Relaxed structures from a DFT study of F on N's site at the threading edge (a-type) dislocation in GaN (P63mc)

They can include metastable forms and reference structures, such as a clean host or a free molecule. Learned potentials proposed many of the starting structures, and made any amorphous part.

The defect in the dipole's cell (FGa340N339), relaxed in r2SCAN:
680
Lattice="27.1075 0 -0.0001 1.6682 27.6389 -0.0003 0 0 10.3674" pbc="T T T"
Ga 19.457 0.172 0.006
Ga 22.808 0.204 0.011
Ga 16.09 0.297 0.006
Ga 26.233 0.381 0.007
Ga 12.689 0.507 0.003
Ga 2.535 0.558 0.006
Ga 5.931 0.705 0.004
Ga 9.295 0.688 0.003
Ga 17.828 2.932 0.001
Ga 21.138 2.893 0.002
Ga 24.463 2.955 0.002
Ga 0.737 3.11 0.001
Ga 14.483 3.073 0
Ga 4.157 3.308 0.001
Ga 11.079 3.288 -0.001
Ga 7.62 3.469 0.002
Ga 1.484 17.201 0.003
Ga 4.537 17.358 0.002
Ga 7.628 17.418 0
Ga 26.914 19.907 0.016
Ga 2.908 20.067 0.008
Ga 6.049 20.16 0.004
Ga 9.202 20.173 0.001
Ga 28.216 22.726 0.006
Ga 4.364 22.853 0.005
Ga 7.62 22.912 0.002
Ga 19.378 25.147 0.021
Ga 22.784 25.056 0.033
Ga 26.311 25.31 0.018
Ga 15.959 25.373 0.002
Ga 2.593 25.467 0.01
Ga 5.947 25.597 0.005
Ga 9.268 25.632 0.002
Ga 12.592 25.555 0.001
Ga 20.9 22.335 0.058
Ga 25.076 22.649 0.059
N 18.03 8.434 1.945
N 21.157 8.378 1.945
N 24.293 8.418 1.946
N 14.94 8.579 1.944
N 27.401 8.556 1.945
N 3.322 8.782 1.937
N 11.923 8.793 1.936
N 6.144 9.184 1.888
N 9.105 9.188 1.887
N 19.634 11.184 1.933
N 22.697 11.168 1.933
N 16.602 11.331 1.936
N 25.744 11.287 1.937
N 1.633 11.514 1.937
N 13.612 11.544 1.936
N 4.569 11.814 1.923
N 10.679 11.826 1.921
N 7.625 11.94 1.917
N 21.17 13.925 1.913
N 24.186 14.005 1.923
N 18.17 14.07 1.921
N 15.194 14.307 1.933
N 27.162 14.255 1.934
N 3.032 14.505 1.936
N 12.216 14.53 1.932
N 6.081 14.65 1.933
N 9.169 14.657 1.932
N 22.653 16.706 1.909
N 19.718 16.785 1.905
N 25.592 16.981 1.918
N 16.773 17.064 1.926
N 1.475 17.221 1.943
N 13.774 17.263 1.935
N 4.529 17.371 1.943
N 7.625 17.427 1.941
N 10.721 17.39 1.939
F 21.208 19.32 1.864
N 23.899 19.66 1.894
N 18.486 19.789 1.931
N 15.424 19.99 1.931
N 12.333 20.113 1.942
N 6.047 20.162 1.95
N 9.198 20.175 1.947
N 24.927 22.514 1.939
N 17.407 22.583 1.936
N 19.463 0.142 1.974
N 22.812 0.163 1.979
N 16.091 0.272 1.972
N 26.227 0.336 1.97
N 2.53 0.523 1.969
N 12.687 0.48 1.968
N 5.928 0.683 1.973
N 9.292 0.669 1.972
N 17.831 2.911 1.966
N 21.139 2.871 1.965
N 24.462 2.925 1.966
N 14.483 3.049 1.966
N 0.735 3.076 1.966
N 4.155 3.272 1.97
N 11.077 3.258 1.97
N 7.618 3.46 1.984
N 19.522 5.62 1.957
N 22.775 5.619 1.957
N 16.262 5.703 1.959
N 26.052 5.7 1.959
N 2.274 5.866 1.963
N 12.957 5.866 1.963
N 5.692 6.141 1.974
N 9.548 6.142 1.974
N 26.928 19.929 1.952
N 2.91 20.076 1.951
N 20.78 22.296 1.965
N 28.206 22.705 1.959
N 4.364 22.839 1.959
N 14.116 22.774 1.95
N 7.616 22.901 1.957
N 10.861 22.88 1.954
N 22.82 24.997 2.002
N 19.364 25.124 1.987
N 26.293 25.238 1.977
N 2.588 25.432 1.969
N 15.946 25.352 1.964
N 12.584 25.537 1.963
N 5.943 25.574 1.966
N 9.263 25.614 1.965
Ga 19.476 1.997 2.596
Ga 22.803 2.02 2.598
Ga 16.13 2.115 2.596
Ga 26.183 2.175 2.598
Ga 12.74 2.321 2.597
Ga 2.484 2.361 2.599
Ga 5.915 2.541 2.601
Ga 9.319 2.528 2.6
Ga 21.146 4.716 2.593
Ga 17.873 4.756 2.592
Ga 24.429 4.769 2.593
Ga 0.648 4.911 2.594
Ga 14.571 4.888 2.592
Ga 4.043 5.108 2.598
Ga 11.194 5.097 2.597
Ga 7.622 5.324 2.636
Ga 16.435 7.543 2.591
Ga 19.575 7.461 2.591
Ga 22.736 7.46 2.591
Ga 25.892 7.538 2.592
Ga 1.901 7.688 2.594
Ga 13.34 7.692 2.592
Ga 4.919 7.902 2.593
Ga 10.33 7.905 2.593
Ga 21.161 10.211 2.587
Ga 18.076 10.271 2.588
Ga 24.253 10.252 2.589
Ga 15.038 10.422 2.588
Ga 27.313 10.394 2.591
Ga 3.206 10.621 2.588
Ga 12.046 10.636 2.586
Ga 6.126 10.974 2.587
Ga 9.128 10.978 2.586
Ga 19.632 13.007 2.581
Ga 22.697 12.987 2.583
Ga 25.743 13.116 2.586
Ga 16.614 13.168 2.581
Ga 1.621 13.354 2.587
Ga 13.635 13.39 2.583
Ga 4.594 13.624 2.59
Ga 10.662 13.638 2.588
Ga 7.628 13.737 2.589
Ga 21.159 15.721 2.568
Ga 24.207 15.812 2.571
Ga 18.157 15.888 2.568
Ga 27.16 16.089 2.588
Ga 15.21 16.153 2.582
Ga 3.045 16.329 2.593
Ga 12.214 16.358 2.587
Ga 6.092 16.466 2.592
Ga 9.166 16.475 2.59
Ga 25.528 18.798 2.58
Ga 16.861 18.915 2.57
Ga 1.419 19.048 2.6
Ga 13.842 19.099 2.584
Ga 4.504 19.197 2.595
Ga 10.751 19.219 2.588
Ga 7.628 19.254 2.591
Ga 19.019 21.601 2.579
Ga 26.669 21.729 2.637
Ga 15.708 21.811 2.578
Ga 2.778 21.901 2.6
Ga 12.461 21.943 2.585
Ga 6.009 21.992 2.593
Ga 9.235 22.006 2.589
Ga 21.027 24.085 2.62
Ga 24.614 24.341 2.628
Ga 17.593 24.405 2.587
Ga 28.052 24.53 2.606
Ga 14.223 24.606 2.588
Ga 4.302 24.671 2.597
Ga 7.614 24.738 2.594
Ga 10.908 24.716 2.591
Ga 22.793 26.883 2.606
Ga 19.417 26.966 2.602
Ga 26.226 27.082 2.604
Ga 16.013 27.188 2.594
Ga 2.535 27.266 2.6
Ga 5.928 27.417 2.597
Ga 12.624 27.38 2.594
Ga 9.277 27.461 2.595
Ga 7.626 8.458 2.716
Ga 22.686 18.433 2.652
Ga 19.664 18.525 2.651
Ga 23.586 21.363 2.688
N 16.443 7.537 4.536
N 19.578 7.46 4.538
N 22.736 7.46 4.538
N 25.886 7.537 4.537
N 1.883 7.679 4.532
N 13.359 7.678 4.532
N 4.885 7.876 4.522
N 10.366 7.877 4.522
N 7.626 8.163 4.508
N 21.161 10.203 4.529
N 24.259 10.242 4.53
N 18.071 10.256 4.529
N 15.03 10.4 4.529
N 27.321 10.377 4.531
N 3.217 10.6 4.528
N 12.037 10.613 4.526
N 6.141 10.931 4.504
N 9.113 10.934 4.504
N 19.623 12.992 4.517
N 22.704 12.977 4.518
N 16.598 13.143 4.521
N 25.757 13.099 4.523
N 1.642 13.329 4.529
N 13.616 13.363 4.527
N 4.611 13.601 4.522
N 10.645 13.613 4.52
N 7.628 13.716 4.517
N 21.156 15.706 4.484
N 24.216 15.807 4.498
N 18.148 15.872 4.501
N 15.193 16.121 4.526
N 27.181 16.059 4.53
N 3.059 16.31 4.532
N 12.199 16.336 4.527
N 6.097 16.453 4.53
N 9.16 16.46 4.528
N 22.6 18.504 4.529
N 19.77 18.574 4.535
N 25.554 18.758 4.509
N 16.841 18.871 4.509
N 1.428 19.036 4.542
N 13.827 19.079 4.531
N 4.507 19.19 4.541
N 7.626 19.248 4.539
N 10.743 19.209 4.536
N 23.609 21.39 4.514
N 18.839 21.599 4.529
N 15.662 21.809 4.544
N 12.447 21.947 4.545
N 9.229 22.012 4.547
N 19.477 2.016 4.562
N 22.807 2.04 4.561
N 16.131 2.138 4.56
N 26.185 2.205 4.558
N 2.484 2.394 4.562
N 12.737 2.354 4.561
N 5.915 2.564 4.571
N 9.315 2.552 4.57
N 21.148 4.728 4.551
N 17.876 4.769 4.551
N 24.428 4.786 4.551
N 0.642 4.934 4.552
N 14.578 4.905 4.552
N 4.037 5.134 4.561
N 11.197 5.122 4.561
N 7.619 5.335 4.595
N 26.664 21.747 4.584
N 2.777 21.91 4.558
N 6.006 22 4.551
N 21.052 24.091 4.59
N 24.635 24.347 4.585
N 17.579 24.452 4.557
N 14.216 24.632 4.554
N 28.049 24.555 4.568
N 4.299 24.693 4.56
N 10.903 24.735 4.554
N 7.611 24.755 4.556
N 22.8 26.897 4.575
N 19.423 26.983 4.572
N 26.231 27.111 4.567
N 16.006 27.228 4.559
N 2.536 27.299 4.562
N 5.929 27.444 4.562
N 12.618 27.409 4.56
N 9.274 27.484 4.561
Ga 22.647 16.685 5.134
Ga 18.415 19.799 5.143
Ga 19.457 0.158 5.19
Ga 22.806 0.188 5.189
Ga 16.093 0.288 5.187
Ga 26.229 0.375 5.191
Ga 12.687 0.511 5.186
Ga 2.534 0.559 5.19
Ga 5.931 0.706 5.188
Ga 9.294 0.691 5.186
Ga 17.829 2.928 5.184
Ga 21.137 2.888 5.185
Ga 24.462 2.95 5.185
Ga 0.735 3.109 5.185
Ga 14.484 3.071 5.183
Ga 4.157 3.308 5.184
Ga 11.078 3.29 5.183
Ga 7.62 3.47 5.186
Ga 19.523 5.628 5.18
Ga 22.773 5.629 5.181
Ga 16.267 5.709 5.178
Ga 26.048 5.712 5.179
Ga 2.268 5.879 5.174
Ga 12.965 5.873 5.173
Ga 5.697 6.168 5.171
Ga 9.548 6.168 5.171
Ga 18.03 8.425 5.179
Ga 21.157 8.373 5.179
Ga 24.292 8.412 5.18
Ga 27.397 8.542 5.181
Ga 14.944 8.562 5.18
Ga 3.316 8.76 5.181
Ga 11.932 8.769 5.179
Ga 6.177 9.127 5.159
Ga 9.075 9.131 5.158
Ga 19.628 11.171 5.176
Ga 22.7 11.156 5.178
Ga 16.592 11.31 5.176
Ga 25.753 11.27 5.179
Ga 1.646 11.489 5.179
Ga 13.602 11.519 5.176
Ga 4.591 11.785 5.175
Ga 10.661 11.796 5.174
Ga 7.627 11.914 5.173
Ga 21.165 13.912 5.172
Ga 24.197 13.993 5.172
Ga 18.153 14.052 5.17
Ga 27.183 14.223 5.18
Ga 15.177 14.279 5.173
Ga 3.053 14.479 5.181
Ga 12.2 14.506 5.177
Ga 6.091 14.633 5.18
Ga 9.164 14.64 5.179
Ga 19.708 16.76 5.152
Ga 25.61 16.945 5.184
Ga 16.76 17.037 5.169
Ga 1.49 17.196 5.185
Ga 13.763 17.242 5.177
Ga 4.539 17.357 5.186
Ga 7.628 17.418 5.183
Ga 10.715 17.377 5.181
Ga 23.99 19.662 5.175
Ga 26.936 19.904 5.189
Ga 15.417 19.974 5.175
Ga 2.917 20.071 5.192
Ga 12.33 20.108 5.181
Ga 6.051 20.161 5.187
Ga 9.199 20.174 5.184
Ga 20.784 22.118 5.192
Ga 24.902 22.519 5.237
Ga 17.365 22.617 5.18
Ga 28.216 22.724 5.206
Ga 14.104 22.789 5.181
Ga 4.369 22.854 5.192
Ga 7.618 22.913 5.187
Ga 10.86 22.891 5.184
Ga 22.784 25.005 5.196
Ga 19.38 25.104 5.188
Ga 26.291 25.278 5.2
Ga 15.947 25.386 5.185
Ga 2.59 25.466 5.194
Ga 5.947 25.599 5.189
Ga 9.266 25.635 5.186
Ga 12.586 25.56 5.184
Ga 21.22 19.717 5.261
N 22.676 16.582 7.035
N 17.83 2.912 7.149
N 21.139 2.872 7.149
N 24.463 2.927 7.149
N 14.483 3.047 7.149
N 0.735 3.074 7.149
N 19.522 5.62 7.141
N 22.775 5.618 7.141
N 16.262 5.702 7.142
N 26.053 5.699 7.143
N 2.274 5.864 7.146
N 12.957 5.865 7.147
N 18.028 8.431 7.128
N 21.157 8.375 7.128
N 24.294 8.415 7.129
N 14.938 8.576 7.128
N 27.403 8.552 7.128
N 3.323 8.782 7.121
N 11.922 8.793 7.12
N 6.144 9.184 7.071
N 9.105 9.188 7.071
N 19.632 11.176 7.116
N 22.699 11.16 7.117
N 16.598 11.323 7.119
N 25.749 11.277 7.119
N 1.634 11.515 7.122
N 13.61 11.543 7.12
N 4.569 11.815 7.107
N 10.678 11.826 7.105
N 7.625 11.939 7.101
N 21.167 13.905 7.101
N 24.201 13.98 7.105
N 18.158 14.052 7.108
N 15.19 14.304 7.117
N 27.164 14.257 7.122
N 3.033 14.506 7.119
N 12.214 14.529 7.116
N 6.081 14.65 7.117
N 9.168 14.657 7.115
N 19.694 16.702 7.068
N 25.585 16.995 7.128
N 16.771 17.063 7.115
N 1.476 17.224 7.125
N 13.77 17.262 7.119
N 4.529 17.372 7.127
N 7.624 17.428 7.125
N 10.719 17.39 7.123
N 23.941 19.715 7.093
N 18.417 19.803 7.078
N 26.928 19.927 7.129
N 15.412 19.987 7.118
N 2.908 20.076 7.136
N 12.327 20.114 7.126
N 6.045 20.162 7.134
N 9.195 20.175 7.131
N 17.443 22.582 7.148
N 4.349 22.835 7.147
N 14.124 22.773 7.14
N 7.612 22.9 7.143
N 10.863 22.879 7.141
N 15.952 25.35 7.15
N 12.586 25.536 7.148
N 9.263 25.614 7.149
N 19.463 0.147 7.16
N 22.814 0.17 7.158
N 16.093 0.269 7.154
N 26.223 0.332 7.155
N 2.528 0.52 7.153
N 12.689 0.478 7.152
N 5.927 0.682 7.157
N 9.292 0.668 7.156
N 4.154 3.271 7.154
N 11.077 3.257 7.154
N 7.618 3.459 7.168
N 5.692 6.141 7.157
N 9.548 6.142 7.158
N 20.96 22.329 7.187
N 24.737 22.462 7.211
N 28.158 22.694 7.161
N 22.814 25.03 7.172
N 19.376 25.118 7.161
N 26.276 25.226 7.166
N 2.58 25.426 7.155
N 5.94 25.572 7.151
N 21.246 19.424 7.274
Ga 22.739 18.346 7.627
Ga 19.665 18.497 7.654
Ga 22.912 21.396 7.67
Ga 19.074 21.561 7.743
Ga 19.475 2.001 7.779
Ga 22.806 2.024 7.779
Ga 16.13 2.115 7.778
Ga 26.182 2.172 7.779
Ga 12.741 2.32 7.78
Ga 2.483 2.359 7.782
Ga 5.915 2.54 7.785
Ga 9.319 2.527 7.784
Ga 21.146 4.716 7.776
Ga 17.872 4.756 7.775
Ga 24.43 4.77 7.776
Ga 0.648 4.91 7.777
Ga 14.571 4.887 7.775
Ga 4.043 5.107 7.782
Ga 11.193 5.096 7.781
Ga 7.622 5.323 7.82
Ga 16.433 7.541 7.775
Ga 19.575 7.46 7.774
Ga 22.737 7.458 7.774
Ga 25.893 7.537 7.776
Ga 1.902 7.686 7.777
Ga 13.338 7.69 7.776
Ga 4.919 7.902 7.777
Ga 10.329 7.904 7.776
Ga 21.16 10.208 7.77
Ga 24.256 10.248 7.772
Ga 18.074 10.266 7.771
Ga 15.034 10.418 7.772
Ga 27.317 10.389 7.774
Ga 3.207 10.621 7.772
Ga 12.045 10.635 7.769
Ga 6.126 10.973 7.77
Ga 9.127 10.977 7.769
Ga 19.626 12.997 7.763
Ga 22.7 12.979 7.763
Ga 25.752 13.103 7.77
Ga 16.605 13.158 7.767
Ga 1.623 13.357 7.772
Ga 13.632 13.389 7.767
Ga 4.595 13.625 7.774
Ga 10.661 13.638 7.771
Ga 7.628 13.737 7.772
Ga 21.16 15.704 7.757
Ga 24.221 15.782 7.767
Ga 18.143 15.87 7.765
Ga 27.158 16.099 7.77
Ga 15.206 16.152 7.764
Ga 3.043 16.331 7.775
Ga 12.212 16.357 7.771
Ga 6.091 16.467 7.775
Ga 9.165 16.475 7.774
Ga 25.498 18.848 7.785
Ga 16.856 18.917 7.771
Ga 1.408 19.056 7.779
Ga 13.836 19.099 7.769
Ga 4.501 19.199 7.778
Ga 10.748 19.219 7.773
Ga 7.626 19.255 7.775
Ga 26.532 21.728 7.75
Ga 15.725 21.804 7.762
Ga 2.746 21.899 7.775
Ga 12.466 21.943 7.77
Ga 6.001 21.992 7.776
Ga 9.234 22.006 7.774
Ga 21.058 24.159 7.78
Ga 24.584 24.3 7.77
Ga 17.606 24.407 7.774
Ga 28.034 24.522 7.781
Ga 14.228 24.605 7.773
Ga 4.295 24.669 7.779
Ga 7.612 24.737 7.777
Ga 10.909 24.716 7.775
Ga 22.802 26.899 7.781
Ga 19.419 26.969 7.778
Ga 26.219 27.072 7.776
Ga 16.015 27.186 7.779
Ga 2.531 27.261 7.781
Ga 5.926 27.415 7.78
Ga 12.625 27.379 7.778
Ga 9.276 27.461 7.779
Ga 7.626 8.458 7.899
Ga 21.318 19.637 9.352
N 22.697 18.352 9.573
N 19.769 18.584 9.623
N 22.526 21.19 9.647
N 19.477 2.024 9.745
N 22.81 2.049 9.744
N 16.128 2.144 9.743
N 26.185 2.208 9.741
N 2.484 2.393 9.745
N 12.738 2.351 9.745
N 21.148 4.732 9.734
N 17.875 4.771 9.735
N 24.429 4.789 9.734
N 0.643 4.934 9.735
N 14.576 4.907 9.736
N 4.038 5.134 9.744
N 11.197 5.121 9.745
N 16.442 7.538 9.72
N 19.578 7.461 9.722
N 22.736 7.461 9.722
N 25.887 7.537 9.721
N 1.883 7.679 9.716
N 13.36 7.679 9.716
N 4.884 7.877 9.706
N 10.366 7.877 9.706
N 7.626 8.164 9.692
N 21.16 10.202 9.713
N 24.26 10.242 9.714
N 18.07 10.256 9.713
N 15.032 10.403 9.714
N 27.323 10.376 9.715
N 3.215 10.604 9.712
N 12.037 10.615 9.71
N 6.141 10.932 9.688
N 9.113 10.935 9.688
N 19.621 12.988 9.7
N 22.704 12.972 9.701
N 25.763 13.093 9.708
N 16.604 13.152 9.707
N 1.637 13.338 9.714
N 13.619 13.366 9.711
N 4.61 13.603 9.706
N 10.647 13.614 9.704
N 7.628 13.717 9.701
N 21.157 15.701 9.685
N 24.218 15.784 9.699
N 18.175 15.894 9.701
N 15.204 16.128 9.708
N 27.164 16.085 9.712
N 3.052 16.315 9.716
N 12.205 16.338 9.712
N 6.096 16.454 9.714
N 9.161 16.461 9.712
N 25.48 18.849 9.728
N 16.888 18.892 9.717
N 1.403 19.045 9.728
N 13.846 19.083 9.717
N 4.5 19.192 9.726
N 7.625 19.249 9.723
N 10.75 19.211 9.72
N 19.072 21.563 9.72
N 26.602 21.737 9.728
N 15.729 21.806 9.725
N 2.758 21.905 9.737
N 12.469 21.946 9.73
N 6.002 21.999 9.734
N 9.235 22.012 9.731
N 17.611 24.438 9.741
N 14.228 24.627 9.737
N 4.296 24.691 9.743
N 10.908 24.732 9.738
N 7.612 24.754 9.74
N 19.42 27.005 9.75
N 26.226 27.119 9.744
N 16.013 27.219 9.744
N 2.534 27.297 9.745
N 5.928 27.442 9.746
N 12.621 27.405 9.744
N 9.275 27.482 9.745
N 9.315 2.55 9.754
N 5.915 2.563 9.754
N 7.62 5.334 9.778
N 21.071 24.204 9.768
N 24.603 24.343 9.753
N 28.04 24.552 9.75
N 22.812 26.921 9.759
Ga 6.176 9.128 10.343
Ga 9.075 9.131 10.342
Ga 22.653 16.664 10.346
Ga 19.74 16.808 10.337
Ga 25.584 16.976 10.345
Ga 23.809 19.644 10.346
Ga 19.523 5.629 10.364
Ga 22.774 5.63 10.364
Ga 16.266 5.711 10.362
Ga 26.049 5.714 10.363
Ga 2.269 5.88 10.358
Ga 12.965 5.875 10.357
Ga 5.697 6.169 10.355
Ga 9.548 6.168 10.355
Ga 18.029 8.426 10.363
Ga 21.156 8.373 10.363
Ga 24.292 8.412 10.364
Ga 27.399 8.542 10.365
Ga 14.944 8.564 10.364
Ga 3.316 8.762 10.364
Ga 11.932 8.771 10.363
Ga 19.627 11.17 10.36
Ga 22.7 11.154 10.361
Ga 16.594 11.315 10.36
Ga 25.755 11.267 10.364
Ga 1.644 11.494 10.362
Ga 13.603 11.521 10.36
Ga 4.591 11.786 10.359
Ga 10.661 11.797 10.358
Ga 7.627 11.915 10.357
Ga 21.163 13.905 10.351
Ga 24.202 13.979 10.358
Ga 18.162 14.064 10.352
Ga 27.176 14.237 10.36
Ga 15.18 14.284 10.357
Ga 3.051 14.483 10.365
Ga 12.202 14.507 10.361
Ga 6.091 14.634 10.364
Ga 9.164 14.641 10.363
Ga 16.771 17.045 10.351
Ga 13.77 17.244 10.361
Ga 10.718 17.378 10.365
Ga 18.508 19.774 10.365
Ga 15.444 19.976 10.357
Ga 12.342 20.107 10.365
Ga 17.46 22.594 10.352
Ga 14.138 22.784 10.362
Ga 10.871 22.889 10.366
